Computed values

At the DD-RSH-CAM level, S<sub>O</sub> in Dy<sub>2</sub>O<sub>3</sub> (space group No. 206) shows a distance from the S atom to its nearest neighbour, Dy (charge -1) of 2.49 Å, a displacement of the S atom from the lattice site (charge -1) of 0.42 Å, a distance from the S atom to its nearest neighbour, Dy (charge -2) of 2.49 Å and a displacement of the S atom from the lattice site (charge -2) of 0.41 Å.